Computed values

Q: What does PBE+U give for CuCrPbO4 (C2/m)?
A: The formation energy per atom is -1.51 eV/atom.

Task: estimate the MACE-MPA-0 (machine-learned potential) result for IrCo2PdSi4 (Pm).
Answer: formation energy per atom -0.57 eV/atom

Q: What does r2SCAN give for BiAl2Ni6Sb (Pmm2)?
A: The formation energy per atom is -0.08 eV/atom.

Q: What does PBEsol give for ordered Ba0.5Sr0.5ZrO3 (P4/mmm)?
A: The formation energy per atom is -3.37 eV/atom.